Computed values

DFT (PBE) gives the SrCaSi(001) surface (Pnma) (9.0 Å thick film) an electron affinity of 0.96 eV. DFT-LDA gives the ordered In0.5Ga0.5Sb(100) surface (Pmn2_1) (8.8 Å thick film) an electron affinity of 4.06 eV. DFT (PBEsol) gives the (11-20) surface of SrPbTe2 (R-3m) (4.7 Å film) an electron affinity of 2.69 eV. DFT (PBEsol) predicts that the ordered Ga0.5Al0.5Sb(11-20) surface (P3m1) (8.8 Å thick film) has an electron affinity of 4.02 eV. revPBE predicts that the BaScO2I(100) surface (Cmcm) (9.1 Å thick film) has an electron affinity of 3.58 eV. DFT (PBEsol) gives the Na2Te(311) surface (Fm-3m) (8.7 Å thick film) an electron affinity of 2.54 eV. DFT (PBEsol) predicts that the Rb2S3(100) surface (Cmc2_1) (7.4 Å thick film) has an electron affinity of 2.83 eV. PBE+rVV10L predicts that a sheet of Sn3S2Se4 (C2/m) (2 layers) has an electron affinity of 5.28 eV.